DFT results

| crystal | system | functional | remark | result |
|---|---|---|---|---|
| clean Ru(0001) | reaction Hf(OiPr)4 → C12H27HfO4* + H* (by C-H scission; Hf(OiPr)4 = tetraisopropoxohafnium) at a full inhibitor layer of aniline (bound by aniline → C6H6N* + ½ H2; 1.9 per nm²), 1.57 nm² cell | r2SCAN+rVV10 | an unconfirmed saddle | d(C–H) of the reacting pair at the TS 1.69 Å; d(H–Ru) of the reacting pair at the TS 1.67 Å; d(C–Ru) of the reacting pair at the TS 2.57 Å |
| bare W(110) | reaction Mo(NMe2)4 → C8H23MoN4* + H* (by C-H scission; Mo(NMe2)4 = tetrakis(dimethylamido)molybdenum) at a full inhibitor layer of acetylacetone (enol) (bound by Hacac → C5H7O2* + ½ H2; 2.7 per nm²), 1.48 nm² cell | r2SCAN+rVV10 | - | d(C–H) of the reacting pair at the TS 1.64 Å; d(H–W) of the reacting pair at the TS 1.94 Å; d(C–W) of the reacting pair at the TS 3.01 Å |
| clean Mo(110) | reaction Ru(EtCp)2 → C14H17Ru* + H* (by C-H scission; Ru(EtCp)2 = bis(ethylcyclopentadienyl)ruthenium) at a full inhibitor layer of pyridine (bound by pyridine → C5H4N* + ½ H2; 4.6 per nm²), less one molecule per cell,, 1.54 nm² cell | r2SCAN+rVV10 | the inhibitors move aside, over an unknown barrier | d(C–H) of the reacting pair at the TS 1.58 Å; d(H–Mo) of the reacting pair at the TS 2.20 Å; d(C–Mo) of the reacting pair at the TS 2.42 Å |
| bare Cu(111) | reaction HfCp(NMe2)3 → C11H22HfN3* + H* (by C-H scission; HfCp(NMe2)3 = (cyclopentadienyl)tris(dimethylamido)hafnium) at a full inhibitor layer of CF3COOH (bound by CF3COOH → C2O2F3* + ½ H2; 6.1 per nm²), 1.48 nm² cell | r2SCAN+rVV10 | a surface atom is drawn up, over an unknown barrier; an unconfirmed saddle; the inhibitors move aside, over an unknown barrier | d(C–H) of the reacting pair at the TS 1.97 Å; d(H–Cu) of the reacting pair at the TS 1.45 Å; d(C–Cu) of the reacting pair at the TS 2.11 Å |
| bare Co(0001) | reaction Ru(tmm)(CO)3 → C7H5O3Ru* + H* (by C-H scission; Ru(tmm)(CO)3 = tricarbonyl(trimethylenemethane)ruthenium) at a full inhibitor layer of ethanol (bound by EtOH → C2H5O* + ½ H2; 5.4 per nm²), less one molecule per cell,, 1.47 nm² cell | r2SCAN+rVV10 | the inhibitors move aside, over an unknown barrier; the reference layer relaxed to a lower form | d(C–H) of the reacting pair at the TS 1.72 Å; d(H–Co) of the reacting pair at the TS 1.52 Å; d(C–Co) of the reacting pair at the TS 2.10 Å |